crystal, symmetry, case, functional, remark, result
Pt6AgSb, Fm-3m, -, GGA-PBEsol, -, K_0 232 GPa
Fr4SeS5, Cm, -, r²SCAN, -, m_e* 0.66 m₀
AuCuCoSn intermetallic, "P3m1, trigonal", -, HSE, -, V/N 17 A^3/atom
In2B4P3Sb3, P3m1, -, PET-OMAD-S (machine-learned potential), -, lowest optical phonon frequency at Γ (imaginary shown as negative) 38.54 cm^-1
zinc cadmium copper oxide (ZnCdCu4O6), "Pmm2, orthorhombic", -, SevenNet-l3i5 (machine-learned potential), -, V/N 12 A^3/atom
Pt3Mg intermetallic, "Pm-3m, cubic", -, LDA, -, density of states within about 0.2 eV of the Fermi energy 0.840 states/eV per atom; Fermi-surface average of v_F 4.629 10⁵ m/s
calcium lanthanum sulfide (CaLaS2), "P4/mmm, tetragonal", -, GGA-PBEsol, -, K_0 76 GPa
Sr4As2BrI, "R-3m, rhombohedral", -, PET-OMat-S (machine-learned potential), -, formation energy per atom -1.6 eV per atom
AgZn2Ga intermetallic, "R3m, rhombohedral", [1-100]–[11-20] shear strain: +3.38%, r²SCAN, without LO-TO splitting, maximum zone-center phonon frequency (no LO-TO splitting) 205 cm^-1
NiAs-type IrSn, "P63/mmc, hexagonal", -, MACE-MPA-0 (machine-learned potential), without LO-TO splitting, maximum zone-center phonon frequency (no LO-TO splitting) 159 cm^-1
Na2MoO2Se2, "C2/c, monoclinic", -, r²SCAN, -, "G_H 7.26 GPa; Hill-averaged Young's modulus 18.72 GPa; VRH Poisson's ratio 0.290; longitudinal wave speed c_L in a polycrystal 2.671 km/s; speed of sound (shear waves, polycrystal) 1.454 km/s"
La2AsTe, P4/mmm, -, r2SCAN+D3(BJ), -, density of states within about 0.2 eV of the Fermi energy 0.391 states/eV per atom; Fermi-surface average of v_F 6.827 10⁵ m/s